{"compound": "W(110) slab, initially bare, with F surface coverage of 28.3 atoms per square nanometre", "system": "reaction HF(g) → F(surface) + 1/2 H2(g), periodic surface cell, 0.85 nm² in area", "method": "rev-vdW-DF2//r²SCAN+rVV10", "remark": "r2SCAN+rVV10 missed its lab check; a rebuilt layer, which a real surface needn't reach", "ΔE_r averaged over coverage from 0 to this value [eV]": -0.80}
{"compound": "structurally rearranged NH₂- and NH-functionalized amorphous Si₃N₄ with chlorine in place of 1.7 NH₂ groups per square nanometer", "system": "reaction NH2(surface) + HCl(g) → Cl(surface) + NH3(g), periodic surface cell, 1.16 nm² in area", "method": "rev-vdW-DF2//r²SCAN+rVV10", "remark": "not checked against measurements; its edge-sharing tetrahedra may be unusually reactive; one patch of a glass that a learned potential made", "ΔE_r averaged over coverage from 0 to this value [eV]": -0.49, "incremental reaction energy, averaged from 0.9 per nm² up to this coverage [eV]": -0.41}
{"compound": "initially unpassivated, dimerized silicon (100) in the buckled p(2×2) structure, after adsorbing 1.7 fluorine atoms per nm²", "system": "reaction F(g) → F(surface), periodic surface cell, 1.18 nm² in area", "method": "HSE06//r²SCAN+rVV10", "remark": "r2SCAN+rVV10 missed its lab check on metals", "ΔE_r averaged over coverage from 0 to this value [eV]": -5.54}
{"compound": "F-containing amorphous Al₂O₃ (restructured, HF uptake of 7.2 molecules nm⁻²)", "system": "reaction HF(g) → HF(surface, split or whole), periodic surface cell, 1.11 nm² in area", "method": "HSE06//r²SCAN+rVV10", "remark": "not checked against measurements; a rebuilt layer, which a real surface needn't reach; one patch of a glass that a learned potential made", "ΔE_r averaged over coverage from 0 to this value [eV]": -1.14, "incremental reaction energy, averaged from 5.4 per nm² up to this coverage [eV]": -1.02}
{"compound": "initially bare Cu(111), after adsorbing 1.5 F per nm²", "system": "reaction 1/2 F2(g) → F(surface), 0.66 nm² cell", "method": "rev-vdW-DF2//r²SCAN+rVV10", "remark": "r2SCAN+rVV10 missed its lab check", "ΔE_r averaged over coverage from 0 to this value [eV]": -2.81}
{"compound": "initially bare AlN(10-10) surface at HF coverage of 4.3 nm⁻²", "system": "reaction HF(g) → HF(surface, split or whole), periodic surface cell, 0.93 nm² in area", "method": "(RPA+rSE)@PBEsol//r²SCAN+rVV10", "remark": "not checked against measurements", "ΔE_r averaged over coverage from 0 to this value [eV]": -3.68}
{"compound": "rearranged variant of OH/a-InGaZnO₄ after 0.9 Cl-for-OH substitutions per nm²", "system": "reaction OH(surface) + 1/2 Cl2(g) → Cl(surface) + 1/2 O2(g) + 1/2 H2(g), periodic surface cell, 1.16 nm² in area", "method": "RPBE//r²SCAN+rVV10", "remark": "not checked against measurements; one patch of a glass that a learned potential made", "ΔE_r averaged over coverage from 0 to this value [eV]": 0.49}
{"compound": "initially bare Ag(100), after adsorbing 0.8 Br per nm²", "system": "reaction HBr(g) → Br(surface) + 1/2 H2(g), 1.33 nm² cell", "method": "r²SCAN+rVV10", "remark": "this method missed its lab check", "ΔE_r averaged over coverage from 0 to this value [eV]": -1.57}